With PET-MAD-S 1.6+D3(BJ) (machine-learned potential), we obtain for Na3TlI4 (Cmmm) a shear modulus (Hill average) of 8.65 GPa, a Young's modulus (Hill average) of 22.50 GPa, a Poisson's ratio (Hill average) of 0.301, a longitudinal speed of sound in a polycrystal of 2.554 km/s, a transverse speed of sound in a polycrystal of 1.363 km/s and an elastic Debye temperature of 138.8 K. With MACE-MPA-0 (machine-learned potential), we obtain for Mg3Zn3SSe2Te3 (Pm) a shear modulus (Hill average) of 18.46 GPa, a Young's modulus (Hill average) of 48.68 GPa, a highest zone-centre vibration of the computed cell of 288.0 cm⁻¹, an energy of mixing from Zn6SSe2Te3 and Mg6SSe2Te3 in the Pm structure of 16.23 meV/atom, a Poisson's ratio (Hill average) of 0.318 and a longitudinal speed of sound in a polycrystal of 4.075 km/s. Calculations on BiAlO2S (P4mm) with SevenNet-l3i5 (machine-learned potential) yield a shear modulus (Hill average) of 43.75 GPa, a Young's modulus (Hill average) of 114.6 GPa, an elastic constant C11 of 177.9 GPa, an elastic constant C12 of 115.1 GPa, an elastic constant C13 of 62.15 GPa and an elastic constant C33 of 117.0 GPa. With PET-MAD-S 1.6 (machine-learned potential), we obtain for TiCu3S4 (I-42m) a shear modulus (Hill average) of 18.33 GPa, a Young's modulus (Hill average) of 51.35 GPa, an elastic constant C11 of 102.6 GPa, an elastic constant C12 of 78.85 GPa, an elastic constant C13 of 77.44 GPa and an elastic constant C33 of 101.7 GPa. With MACE-MPA-0 (machine-learned potential), we obtain for Ta2Pd3Ag (P4mm) (remark: doubtful: the cell is unstable against strain in DFT) a shear modulus (Hill average) of 58.11 GPa, a Young's modulus (Hill average) of 158.7 GPa, an elastic constant C11 of 231.8 GPa, an elastic constant C12 of 215.6 GPa, an elastic constant C13 of 137.2 GPa and an elastic constant C33 of 334.5 GPa. With DFT (PBEsol), we obtain for Ti2Ru3Ga (P4/mmm) a shear modulus (Hill average) of 110.0 GPa, a Young's modulus (Hill average) of 285.1 GPa, an elastic constant C11 of 414.3 GPa, an elastic constant C12 of 140.1 GPa, an elastic constant C13 of 145.4 GPa and an elastic constant C33 of 408.6 GPa. Calculations on InGa3NAs3 (Cm) with DFT (PBEsol) yield a shear modulus (Hill average) of 36.06 GPa, a Young's modulus (Hill average) of 93.12 GPa, a highest zone-centre vibration of the computed cell of 506.4 cm⁻¹, an energy of mixing from Ga4NAs3 and In4NAs3 in the Cm structure of 49.42 meV/atom, a Poisson's ratio (Hill average) of 0.291 and a Vickers hardness (empirical estimate) of 5.445 GPa. With DFT (PBEsol), we obtain for MgGeBi2 (I-42d) a shear modulus (Hill average) of 11.09 GPa, a Young's modulus (Hill average) of 30.20 GPa, an elastic constant C11 of 48.32 GPa, an elastic constant C12 of 31.83 GPa, an elastic constant C13 of 31.19 GPa and an elastic constant C33 of 42.96 GPa. Calculations on CuInS2 (R3m) with DFT (PBEsol) yield a shear modulus (Hill average) of 22.64 GPa, a Young's modulus (Hill average) of 61.39 GPa, an energy relative to the I-42d structure of 63.97 meV/atom, a Poisson's ratio (Hill average) of 0.356, a longitudinal speed of sound in a polycrystal of 4.565 km/s and a transverse speed of sound in a polycrystal of 2.161 km/s. With PET-OMAD-S (machine-learned potential), we obtain for Y3ScPt4Sb4 (P-43m) a shear modulus (Hill average) of 51.36 GPa, a Young's modulus (Hill average) of 132.4 GPa, a highest zone-centre vibration of the computed cell of 226.9 cm⁻¹, an energy of mixing from YPtSb and ScPtSb in the F-43m structure of 6.099 meV/atom, a Poisson's ratio (Hill average) of 0.289 and a longitudinal speed of sound in a polycrystal of 4.237 km/s. With SevenNet-l3i5 (machine-learned potential), we obtain for NbAuAl (P63/mmc) a shear modulus (Hill average) of 41.62 GPa, a Young's modulus (Hill average) of 115.5 GPa, an elastic constant C11 of 236.4 GPa, an elastic constant C12 of 158.6 GPa, an elastic constant C13 of 142.6 GPa and an elastic constant C33 of 194.5 GPa. With DFT (PBEsol), we obtain for ScAsO4 (P2/c) a shear modulus (Hill average) of 85.38 GPa, a Young's modulus (Hill average) of 221.3 GPa, a Poisson's ratio (Hill average) of 0.296, a longitudinal speed of sound in a polycrystal of 7.721 km/s and a transverse speed of sound in a polycrystal of 4.155 km/s. With PET-MAD-S 1.6 (machine-learned potential), we obtain for ZrPdIn2 (P4/mmm) a shear modulus (Hill average) of 42.74 GPa, a Young's modulus (Hill average) of 112.8 GPa, an elastic constant C11 of 141.2 GPa, an elastic constant C12 of 78.51 GPa, an elastic constant C13 of 89.52 GPa and an elastic constant C33 of 137.8 GPa. With MACE-MPA-0 (machine-learned potential), we obtain for ZrRuAl (Cmcm) a shear modulus (Hill average) of 65.76 GPa, a Young's modulus (Hill average) of 171.0 GPa, a Poisson's ratio (Hill average) of 0.300, a longitudinal speed of sound in a polycrystal of 5.728 km/s, a transverse speed of sound in a polycrystal of 3.062 km/s and an elastic Debye temperature of 393.7 K. Calculations on Y2CuZnSb2O2 (P-4m2) with MACE-MPA-0 (machine-learned potential) yield a shear modulus (Hill average) of 20.80 GPa, a Young's modulus (Hill average) of 57.22 GPa, an elastic constant C11 of 108.6 GPa, an elastic constant C12 of 81.02 GPa, an elastic constant C13 of 57.77 GPa and an elastic constant C33 of 91.73 GPa. With HSE06 hybrid DFT, we obtain for TaMo2Si2C5 (P3m1) a shear modulus (Hill average) of 85.99 GPa, a Young's modulus (Hill average) of 229.8 GPa, an elastic constant C11 of 370.7 GPa, an elastic constant C12 of 139.1 GPa, an elastic constant C13 of 159.9 GPa and an elastic constant C33 of 465.2 GPa. Calculations on Ta6GeSi2 (P-62m) with PET-OMat-S (machine-learned potential) yield a shear modulus (Hill average) of 84.28 GPa, a Young's modulus (Hill average) of 221.5 GPa, an elastic constant C11 of 313.7 GPa, an elastic constant C12 of 140.9 GPa, an elastic constant C13 of 158.7 GPa and an elastic constant C33 of 249.2 GPa. With PET-OMat-S+D3(BJ) (machine-learned potential), we obtain for K2Li2ZrTe4 (C222) a shear modulus (Hill average) of 8.86 GPa, a Young's modulus (Hill average) of 22.50 GPa, a Poisson's ratio (Hill average) of 0.271, a longitudinal speed of sound in a polycrystal of 2.657 km/s, a transverse speed of sound in a polycrystal of 1.490 km/s and an elastic Debye temperature of 155.4 K. With PET-OMat-S (machine-learned potential), we obtain for Ca4N2ClI (R-3m) a shear modulus (Hill average) of 36.55 GPa, a Young's modulus (Hill average) of 89.23 GPa, an elastic constant C11 of 117.2 GPa, an elastic constant C12 of 32.55 GPa, an elastic constant C13 of 22.10 GPa and an elastic constant C33 of 95.47 GPa. Calculations on Ca4Cu4Sb3As (I4mm) with SevenNet-l3i5 (machine-learned potential) yield a shear modulus (Hill average) of 18.46 GPa, a Young's modulus (Hill average) of 48.32 GPa, a highest zone-centre vibration of the computed cell of 191.5 cm⁻¹, an energy of mixing from CaCuAs and CaCuSb in the P4/nmm structure of 13.53 meV/atom, a Poisson's ratio (Hill average) of 0.309 and a longitudinal speed of sound in a polycrystal of 3.568 km/s. With SevenNet-0 (machine-learned potential), we obtain for Fe4Ga4SiGe (C2/m) (remark: not the ground state) a shear modulus (Hill average) of 26.21 GPa, a Young's modulus (Hill average) of 72.13 GPa, a highest zone-centre vibration of the computed cell of 334.6 cm⁻¹, an energy of mixing from Fe2Ga2Ge and Fe2Ga2Si in the P-3m1 structure of -4.906 meV/atom, a Poisson's ratio (Hill average) of 0.376 and a longitudinal speed of sound in a polycrystal of 4.273 km/s. With PET-OMAD-S (machine-learned potential), we obtain for LiSeAsS (Pm) a shear modulus (Hill average) of 20.74 GPa, a Young's modulus (Hill average) of 51.76 GPa, a Poisson's ratio (Hill average) of 0.248, a longitudinal speed of sound in a polycrystal of 3.895 km/s, a transverse speed of sound in a polycrystal of 2.254 km/s and an elastic Debye temperature of 276.2 K. With SevenNet-l3i5 (machine-learned potential), we obtain for GaPOTeSe2 (P1) a shear modulus (Hill average) of 9.66 GPa, a Young's modulus (Hill average) of 23.76 GPa, a Poisson's ratio (Hill average) of 0.230, a longitudinal speed of sound in a polycrystal of 2.610 km/s, a transverse speed of sound in a polycrystal of 1.546 km/s and an elastic Debye temperature of 168.8 K. With MACE-MPA-0 (machine-learned potential), we obtain for AlNbO4 (I41md) a shear modulus (Hill average) of 97.72 GPa, a Young's modulus (Hill average) of 251.1 GPa, an elastic constant C11 of 352.4 GPa, an elastic constant C12 of 49.96 GPa, an elastic constant C13 of 142.2 GPa and an elastic constant C33 of 412.8 GPa. With PET-OMAD-S (machine-learned potential), we obtain for Nb3GaC2 (P6_3/mmc) a shear modulus (Hill average) of 106.0 GPa, a Young's modulus (Hill average) of 267.8 GPa, an elastic constant C11 of 307.6 GPa, an elastic constant C12 of 102.3 GPa, an elastic constant C13 of 145.6 GPa and an elastic constant C33 of 296.2 GPa. Calculations on CsCd4As3 (P4/mmm) with PET-OMAD-S (machine-learned potential) yield a shear modulus (Hill average) of 15.06 GPa, a Young's modulus (Hill average) of 38.52 GPa, an elastic constant C11 of 68.24 GPa, an elastic constant C12 of 16.56 GPa, an elastic constant C13 of 16.44 GPa and an elastic constant C33 of 36.71 GPa. With MACE-MPA-0 (machine-learned potential), we obtain for Na3CdH5 (I4/mcm) a shear modulus (Hill average) of 9.77 GPa, a Young's modulus (Hill average) of 25.43 GPa, an elastic constant C11 of 34.06 GPa, an elastic constant C12 of 10.52 GPa, an elastic constant C13 of 16.55 GPa and an elastic constant C33 of 39.45 GPa. With r2SCAN meta-GGA, we obtain for AlSbO4 (I-4) a shear modulus (Hill average) of 12.16 GPa, a Young's modulus (Hill average) of 29.62 GPa, an elastic constant C11 of 44.02 GPa, an elastic constant C12 of -9.01 GPa and an elastic constant C13 of 13.82 GPa. Calculations on NaCd2ScSe3S (Cm) with MACE-MPA-0+D3(BJ) (machine-learned potential) yield a shear modulus (Hill average) of 8.56 GPa, a Young's modulus (Hill average) of 23.93 GPa, a Poisson's ratio (Hill average) of 0.397, a longitudinal speed of sound in a polycrystal of 3.483 km/s, a transverse speed of sound in a polycrystal of 1.440 km/s and an elastic Debye temperature of 159.3 K. Calculations on W2SiGe (Pmmm) with PET-OMAD-S (machine-learned potential) yield a shear modulus (Hill average) of 69.13 GPa, a Young's modulus (Hill average) of 187.2 GPa, a Poisson's ratio (Hill average) of 0.354, a longitudinal speed of sound in a polycrystal of 4.831 km/s, a transverse speed of sound in a polycrystal of 2.295 km/s and an elastic Debye temperature of 312.9 K. With MACE-MPA-0 (machine-learned potential), we obtain for Sn2Cd2SSe3 (R3m) a shear modulus (Hill average) of 17.98 GPa, a Young's modulus (Hill average) of 48.45 GPa, an elastic constant C11 of 73.13 GPa, an elastic constant C12 of 42.28 GPa, an elastic constant C13 of 41.89 GPa and an elastic constant C33 of 77.19 GPa. Calculations on Hf2TaMo3 (P4mm) with PET-OMat-S (machine-learned potential) yield a shear modulus (Hill average) of 53.30 GPa, a Young's modulus (Hill average) of 144.6 GPa, an elastic constant C11 of 283.1 GPa, an elastic constant C12 of 109.5 GPa, an elastic constant C13 of 118.3 GPa and an elastic constant C33 of 255.7 GPa.